Calculated properties

Formula & Space group & Theory & Bulk modulus [GPa] \\
\hline
LiNbOsGe & F-43m, no. 216 & N12 & 202 \\
ordered Sn0.4Ge0.6S0.4Te0.6 & Cm, no. 8 & PET-MAD-S 1.6 (machine-learned potential) & 27 \\
magnesium pyrovanadate & C2/m, no. 12 & PET-MAD-S 1.6+D3(BJ) (machine-learned potential) & 112 \\
ordered NaAlSe1.5S0.5 & P1, no. 1 & PET-OMat-S (machine-learned potential) & 15 \\
Sc4PdPt3Zn2 & Cm, no. 8 & MACE-MPA-0 (machine-learned potential) & 107 \\
NaLi2YSb2 & P-3m1 & PBEsol & 42 \\
ordered LaSn0.5Si1.5Sb & Fmmm, no. 69 & HSE06 & 67 \\
Pb3CGe2 & I-4m2, no. 119 & PBEsol & 52 \\